When a Mo atom (in C4MoO4; bonded to 4 C, and to 3 Ir of the surface) of reacted Mo(CO)6 (split into C4MoO4 (on Ir) and 2 × CO (on Ir)) on bare (111)-oriented iridium surface (0.98 nm⁻² coverage) is calculated with r2SCAN+rVV10 (remark: other products may be lower), the shortest Mo-C bond distance is 1.97 Å, the Mo-C bond length (max) is 2.14 Å, the d_min(Mo_ads–Ir_surf) is 2.62 Å, the Mo-Ir bond length to surface (max) is 2.85 Å and the height relative to the topmost heavy atom of the surface before adsorption is 2.3 Å.